DFT results

tetragonal (P42/nmc) HfO2, clamped to the polar phase's (011) plane at -1% biaxial strain, in its own lowest orientation
functional: r²SCAN+rVV10
remark: the tetragonal cell is distorted, and is tetragonal only on average
volume per cation: 33.56 Å³
mean in-plane stress (tensile positive): 3.5 GPa

Gd/Ta co-substituted Pca2₁ HfO₂ (Gd on 3.12% of cation sites, Ta on 3.12% of cation sites), σ = 0, single SQS configuration, Hf₃₀GdTaO₆₄
functional: r²SCAN+rVV10
volume per cation: 33.26 Å³
average polar anion displacement relative to the fluorite structure: 0.286 Å

polar o-phase of ZrO₂ (Pca2₁), (111) layer biaxially strained by -3%
functional: r²SCAN+rVV10
volume per cation: 32.71 Å³
average polar anion displacement relative to the fluorite structure: 0.310 Å
mean in-plane stress (tensile positive): -13.3 GPa

charge-compensated Ba-doped tetragonal HfO₂ (P42/nmc) with Ba on 3.12% of cation sites and vacancies on 1.56% of O sites, εxx = εyy = -3% referred to the polar phase's (111) plane, this phase's own lowest-energy orientation, one SQS realization, Hf₃₁BaO₆₃
functional: r²SCAN+rVV10
remark: the tetragonal cell is distorted, and is tetragonal only on average
volume per cation: 32.86 Å³
mean in-plane stress (tensile positive): -7.5 GPa

tetragonal (P42/nmc) Hf0.5Zr0.5O2 with Ti on 18.8% of the cation sites, stress-free, one quasi-random Hf13Zr13Ti6O64 cell
functional: r²SCAN+rVV10
remark: the tetragonal cell is distorted, and is tetragonal only on average
volume per cation: 33.14 Å³

rock salt Al0.67Sc0.33N with Hf on 6.25% of the cation sites and compensating vacancies on 2.08% of the cation sites, stress-free, one quasi-random Al28Sc16Hf3N48 cell
functional: r²SCAN+rVV10
volume per cation: 19.26 Å³

zinc-blende-type Zn₀.₆₇Mg₀.₃₃O alloyed with Be at a cation fraction of 8.33%, σ = 0, single SQS configuration, Zn₂₈Mg₁₆Be₄O₄₈
functional: r²SCAN+rVV10
volume per cation: 22.43 Å³

Si-substituted AlN in the zinc blende structure, 6.25% of cation sites, charge-balanced by empty cation sites (2.08% of cation sites), σ = 0, single SQS configuration, Al₄₄Si₃N₄₈
functional: r²SCAN+rVV10
volume per cation: 20.63 Å³

planar-constrained hexagonal h-GaN with 12.5% of the cations replaced by Zn and 12.5% by Si, σ = 0, single SQS configuration, Ga₃₆Zn₆Si₆N₄₈
functional: r²SCAN+rVV10
volume per cation: 21.66 Å³
c/a: 1.410

Ge-doped polar orthorhombic ZrO₂ (Pca2₁) with Ge on 6.25% of cation sites, (111) thin film, -1% epitaxial strain, one Zr₃₀Ge₂O₆₄ SQS supercell, lowest unconstrained path found for ferroelectric switching of 32 f.u.
functional: r²SCAN+rVV10
volume per cation at the transition state: 33.55 Å³
calculated energy gap (at the transition state): 4.36 eV

wz-GaN containing compensating V_cation (4.17% of cation sites) and V_N (4.17% of N sites), supercell of Ga₄₆N₄₆, σij = 0 for all components
functional: r²SCAN+rVV10
volume per cation: 22.87 Å³
c/a: 1.630
⟨u⟩: 0.3822

Be-doped polar orthorhombic HfO₂ (Pca2₁) with Be on 3.12% of cation sites and charge-compensating vacancies on 1.56% of O sites, stress-free, one Hf₃₁BeO₆₃ SQS, most favourable unconstrained ferroelectric reversal path identified in a cell of 32 f.u.
functional: r²SCAN+rVV10
volume per cation at the transition state: 33.25 Å³
calculated energy gap (at the transition state): 4.80 eV

Te-doped polar orthorhombic HfO₂ (Pca2₁) with Te on 12.5% of cation sites, fully relaxed, one Hf₂₈Te₄O₆₄ SQS, uniform switching through the tetragonal P4_2/nmc structure
functional: r²SCAN+rVV10
remark: the tetragonal structure is distorted
volume per cation at the transition state: 34.40 Å³
calculated energy gap (at the transition state): 3.59 eV

In-doped layered hexagonal Al₀.₇₅Sc₀.₂₅N (16.7% of cation sites, layers held flat), σ = 0, single SQS configuration, Al₂₈Sc₁₂In₈N₄₈
functional: r²SCAN+rVV10
volume per cation: 22.87 Å³
c/a: 1.270

rock salt Al0.67Sc0.33N with La on 2.08% of the cation sites, stress-free, one quasi-random Al31Sc16LaN48 cell
functional: r²SCAN+rVV10
volume per cation: 19.22 Å³

Lu+Nb co-substituted Hf₀.₅Zr₀.₅O₂ with the tetragonal P42/nmc structure (cation-site fractions: 12.5% Lu, 12.5% Nb), σ = 0, single SQS configuration, Hf₁₂Zr₁₂Lu₄Nb₄O₆₄
functional: r²SCAN+rVV10
volume per cation: 33.51 Å³

Pca21-phase HfO₂ with tin on 6.25% of its cation sites and charge-uncompensated vacancies on 1.56% of its O sites, stress-free, one Hf₃₀Sn₂O₆₃ SQS, most favourable unconstrained ferroelectric reversal path identified in a cell of 32 f.u.
functional: r²SCAN+rVV10
remark: the saddle is unconfirmed
volume per cation at the transition state: 32.87 Å³
calculated energy gap (at the transition state): 3.11 eV

wurtzite AlN containing 2.08 at.% boron relative to total cations, stress-free, one Al₄₇BN₄₈ SQS, most favourable unconstrained ferroelectric reversal path identified in a cell of 48 f.u.
functional: r²SCAN+rVV10
volume per cation at the transition state: 20.94 Å³
saddle-point c/a ratio: 1.620
calculated energy gap (at the transition state): 4.44 eV

polar orthorhombic (Pca21) Hf0.5Zr0.5O2 with La on 6.25% of the cation sites, Si on 3.12% of the cation sites and compensating vacancies on 1.56% of the O sites, stress-free, one quasi-random Zr15Hf14La2SiO63 cell
functional: r²SCAN+rVV10
volume per cation: 34.32 Å³
average polar anion displacement relative to the fluorite structure: 0.236 Å

polar orthorhombic (Pca21) ZrO2 with Ge on 3.12% of the cation sites and uncompensated vacancies on 3.12% of the O sites, stress-free, one quasi-random Zr31GeO62 cell, uniform polarization reversal with oxygen crossing the cation planes, through Pbcm
functional: r²SCAN+rVV10
volume per cation at the transition state: 32.98 Å³
calculated energy gap (at the transition state): 2.36 eV

charge-compensated In-doped tetragonal ZrO₂ (P42/nmc) with In on 12.5% of cation sites and vacancies on 3.12% of O sites, σ = 0, single SQS configuration, Zr₂₈In₄O₆₂
functional: r²SCAN+rVV10
volume per cation: 33.60 Å³

non-polar orthorhombic (Pbcn) Hf0.5Zr0.5O2 with La on 6.25% of the cation sites and F on 3.12% of the anion sites, stress-free, one quasi-random Hf15Zr15La2O62F2 cell
functional: r²SCAN+rVV10
volume per cation: 37.23 Å³

Sr-doped polar orthorhombic Hf₀.₅Zr₀.₅O₂ (Pca2₁) with Sr on 3.12% of cation sites and charge-compensating vacancies on 1.56% of O sites, (111) epitaxial film, -3% biaxial strain, alloy modeled by one Zr₁₆Hf₁₅SrO₆₃ SQS
functional: r²SCAN+rVV10
volume per cation: 32.59 Å³
average polar anion displacement relative to the fluorite structure: 0.300 Å
mean in-plane stress (tensile positive): -12.8 GPa

sodium- and scandium-codoped wurtzite ZnO, with 4.17% and 4.17% of cation sites occupied, respectively, zero pressure, single Zn₄₄Na₂Sc₂O₄₈ SQS realization, uniform (no nucleation or domain walls) switching through the layered hexagonal structure
functional: r²SCAN+rVV10
volume per cation at the transition state: 22.70 Å³
saddle-point c/a ratio: 1.293
calculated energy gap (at the transition state): 1.46 eV

wurtzite GaN containing 33.3 at.% lanthanum relative to total cations, (0001) epitaxial film, 0% biaxial strain, alloy modeled by one Ga₃₂La₁₆N₄₈ SQS
functional: r²SCAN+rVV10
volume per cation: 28.14 Å³
c/a: 1.609
⟨u⟩: 0.3803
mean in-plane stress (tensile positive): 0.0 GPa

Sn-doped polar orthorhombic HfO₂ (Pca2₁) with Sn on 6.25% of cation sites, stress-free, one Hf₃₀Sn₂O₆₄ SQS, most favourable unconstrained ferroelectric reversal path identified in a cell of 32 f.u.
functional: r²SCAN+rVV10
volume per cation at the transition state: 32.85 Å³
calculated energy gap (at the transition state): 4.52 eV

tetragonal (P42/nmc) Hf0.5Zr0.5O2 with Lu on 6.25% of the cation sites and compensating vacancies on 1.56% of the O sites, clamped to the polar phase's (111) plane at 0% biaxial strain, in its own lowest orientation, one quasi-random Hf15Zr15Lu2O63 cell
functional: r²SCAN+rVV10
volume per cation: 33.36 Å³
mean in-plane stress (tensile positive): 0.3 GPa

rs-AlN with 16.7 cation% Mg and 16.7 cation% Si, σ = 0, single SQS configuration, Al₃₂Mg₈Si₈N₄₈
functional: r²SCAN+rVV10
volume per cation: 16.57 Å³

polar o-phase of Hf₀.₂₅Zr₀.₇₅O₂ (Pca2₁), fully relaxed, one Zr₂₄Hf₈O₆₄ SQS, uniform switching through the tetragonal P4_2/nmc structure
functional: r²SCAN+rVV10
volume per cation at the transition state: 33.76 Å³
calculated energy gap (at the transition state): 4.75 eV

Si-doped polar orthorhombic ZrO₂ (Pca2₁) with Si on 6.25% of cation sites, stress-free, one Zr₃₀Si₂O₆₄ SQS, most favourable unconstrained ferroelectric reversal path identified in a cell of 32 f.u.
functional: r²SCAN+rVV10
volume per cation at the transition state: 33.94 Å³
calculated energy gap (at the transition state): 4.46 eV

Mg-doped polar orthorhombic Hf₀.₅Zr₀.₅O₂ (Pca2₁) with Mg on 6.25% of cation sites and charge-compensating vacancies on 3.12% of O sites, fully relaxed, one Hf₁₅Zr₁₅Mg₂O₆₂ SQS, uniform shift-across (SA) switching path through Pbcm, O passing through the cation planes
functional: r²SCAN+rVV10
volume per cation at the transition state: 32.85 Å³
calculated energy gap (at the transition state): 3.84 eV

Mg-doped m-ZrO₂ (P21/c), 3.12 cat% Mg, with 1.56% compensating O vacancies, εxx = εyy = +2% referred to the polar phase's (111) plane, this phase's own lowest-energy orientation, one SQS realization, Zr₃₁MgO₆₃
functional: r²SCAN+rVV10
volume per cation: 33.92 Å³
mean in-plane stress (tensile positive): -2.1 GPa